DFT results

With G0W0+BSE, we obtain for Zn2ZrTi2SnO10 (Cm) a ground-state direct-exciton binding energy of 0.820 eV, an EX (lowest bright state) of 4.314 eV and a refractive index n at 589 nm with electron-hole interaction of 2.077. Calculations on Ta2SnO6 (C2/m) with HSE06+BSE yield a ground-state direct-exciton binding energy of 0.553 eV, an EX (lowest bright state) of 3.249 eV and a refractive index n at 589 nm with electron-hole interaction of 2.407. Experiment gives Ta2SnO6 (C2/c) a refractive index of 2.418 (at 589 nm, middle principal value). Calculations on RbGa2F7 (Cmmm) with HSE06+BSE yield a ground-state direct-exciton binding energy of 1.106 eV, an EX (lowest bright state) of 5.221 eV and a refractive index n at 589 nm with electron-hole interaction of 1.590. Calculations on a sheet of HgBr2 (P-3m1) (1 monolayer) with HSE06+BSE yield a ground-state direct-exciton binding energy of 1.176 eV and an EX (lowest bright state) of 2.508 eV.